{"formula": "the reaction cyclo[C(CHCH3)CHCHCHCHCH]* → cyclo[C(CHCH2)CHCHCHCHCH]* + H* on Mo(110)", "xc": "RPBE//rev-vdW-DF2", "remark": "not checked against measurements", "ΔE_r (each adsorbed species calculated separately) [eV]": -0.60}
{"formula": "4H-silicon carbide", "case": "pair made of the carbon self-interstitial and silicon-site boron, 4H polytype, charge 0, Cs symmetry, local vibrational mode: the 2nd highest of 5", "xc": "DFT-r2SCAN", "mode kinetic energy fraction on the defect B": 0.49, "kinetic energy fraction of the mode localized on the larger contributor of the 2 C neighbors at 1.58 Å from the defect B": 0.22, "lower of the kinetic energy distribution (KED) fractions for the 2 carbon atoms 1.58 Å from the defect's boron": 0.21, "polar angle θ of the displacement relative to c (defect B) [°]": 90}
{"formula": "gaseous MoO2Cl(NEt2)", "case": "name: chloro(diethylamido)dioxomolybdenum", "xc": "ωB97M-V without VV10//ωB97X-D3(BJ)", "remark": "not checked against measurements", "mean static electronic polarizability ⟨α⟩ [Å^3]": 17.6}
{"formula": "C2/m β-Ga2O3 with 8.33% B-for-Ga substitution (3.2×10²¹ dopants per cm³)", "case": "periodic array of neutral dopants, site beside 4 O, at the undoped r2SCAN lattice, no spin-orbit coupling", "xc": "LAK on r²SCAN geometries", "remark": "not checked against measurements", "number of free carriers per dopant atom in the host bands": 0.00}
{"formula": "a-In–Ga–Zn–O with cation ratio In:Ga:Zn = 1:4:1", "case": "O atom (bonded to 1 In and 2 Ga; 2.69 Å from the defect) at an O vacancy holding one H (charge +1; as H on metal; the missing O was bonded to 1 In and 2 Ga; nearest metals Ga at 1.7 Å, Ga at 1.9 Å, In at 2.2 Å, Ga at 3.4 Å and In at 3.4 Å)", "xc": "HSE06 on r²SCAN geometries", "remark": "such values missed their lab check; a learned potential made the glass", "oxygen-17 quadrupolar coupling C_Q [MHz]": 5.05}
{"formula": "product complex of the gas-phase ligand exchange Ru(acac)2(CO)2 + SiH2Cl2 → Ru(acac)Cl(CO)2 + SiH2ClOC(CH3)(CHC(CH3)(O))", "case": "singlet; acac: acetylacetonate", "xc": "r²SCAN-D4//ωB97X-D3(BJ)", "remark": "not checked against measurements", "enthalpy change from the free reactants at 298 K [kJ mol⁻¹]": -25.0}
{"formula": "δ′-Al3Li", "sg": "Pm-3m", "xc": "DFT-r2SCAN", "remark": "not checked against measurements", "dimensionless electron–phonon coupling λ_el-ph": 0.376, "electron–phonon transport coupling parameter": 0.341, "ω_log [meV]": 27.0}
{"formula": "reduced-density amorphous InGaZnO4 (ρ = 5.53 g cm⁻³)", "case": "O atom (bonded to 1 In, 1 Ga and 2 Zn at 1.84 to 2.29 Å), defect-free, quenched sample 6", "xc": "HSE06 on r²SCAN geometries", "remark": "such values missed their lab check; a learned potential made the glass", "oxygen-17 quadrupolar coupling C_Q [MHz]": -3.27}
{"formula": "CH3NCH adsorbed on the Al/Ni-terminated NiAl(110) surface", "xc": "r²SCAN+rVV10//rev-vdW-DF2", "remark": "the same calculation in rev-vdW-DF2 missed its lab check", "formation energy referenced to gas-phase CH4, NH3 and H2 [eV]": 2.28}
{"formula": "gas-phase dissociative electron attachment e⁻ + SnCl3(OtBu) → SnCl3 + OtBu⁻", "xc": "PBE0-D3(BJ)//ωB97X-D3(BJ)", "remark": "not checked against measurements", "thermochemical threshold E_th(0 K) [eV]": 1.33}
{"formula": "corundum-type gallium(III) oxide", "case": "lithium interstitial", "xc": "DFT-r2SCAN", "Bader charge on Li for defect charge state q = +1 [e]": 0.88}
{"formula": "process AlF3(C2H4)(g) + e⁻ → AlF2(C2H4)(g) + F⁺(g) + 2e⁻", "xc": "ωB97M-V//ωB97X-D3(BJ)", "remark": "not checked against measurements", "thermochemical threshold E_th(0 K) [eV]": 23.67}
{"formula": "diamond-cubic Ge", "sg": "Fd-3m", "case": "Pt on Ge's site, with the pure elements as reservoirs", "xc": "rev-vdW-DF2 with HSE06 band edges", "remark": "an unsure finite-size correction; not checked against measurements", "midgap formation energy [eV]": 0.22, "q minimizing the formation energy E_f(q) at E_F = E_g/2 above the VBM [e]": 0.00}
{"formula": "the gas-phase dissociation SiH3(SMe)⁺ → SiH2(SMe)⁺ + H", "xc": "ωB97M-V//ωB97X-D3(BJ)", "remark": "not checked against measurements", "dissociation energy D_0 [eV]": 1.76}
{"formula": "isolated neutral B–Fe diatomic system", "case": "lowest electronic state found, classical scattering by the repulsive part of the potential, by centre-of-mass energy", "xc": "scalar-relativistic LDA", "remark": "not checked against measurements", "diffusion cross section at 100 eV [Å²]": 1.68, "diffusion cross section at 300 eV [Å²]": 0.969, "diffusion cross section at 1000 eV [Å²]": 0.428, "diffusion cross section at 3000 eV [Å²]": 0.173}
{"formula": "amorphous In-Ga oxide (In:Ga = 3:1)", "case": "In atom (with a share of the trapped electrons; neighbours O at 2.12, 2.14, 2.16 and 2.27 Å; nearest metal In at 2.86 Å; 4.28 Å from the defect) at interstitial H (charge -1; as a hydroxyl; nearest metals Ga at 2.4 Å, Ga at 2.5 Å, In at 2.7 Å, Ga at 2.8 Å and In at 3.0 Å)", "xc": "LAK on r²SCAN geometries", "remark": "such values missed their lab check, which had only other elements; a learned potential made the glass; it may ionize in a larger cell; metals trap two of the electrons, and in HSE06 such forms are almost never as stable as charge +1; includes a lasting rearrangement of the glass", "¹¹⁵In nuclear quadrupole coupling constant (C_Q) [MHz]": -58, "asymmetry parameter of the nuclear quadrupole interaction": 0.84}